Simulation summary

amorphous SiO<sub>2</sub> with 4.1 OH/nm², reaction [C2F3O2]* + HfCl4 → Cl* + [C2F3O2]HfCl3 at a full inhibitor layer of CF3COOH (bound by CF3COOH + OH* → C2O2F3* + H2O; 3.4 per nm²), supercell area of 1.45 nm² by HSE06-D3(BJ)//r²SCAN+rVV10 (remark: not checked against measurements; an unconfirmed saddle; one patch of a glass that a learned potential made; the slab has a lower form) => energy of the transition state with respect to the separated reactants 0.70 eV, activation energy E<sub>a</sub> referenced to the adsorbed state 1.35 eV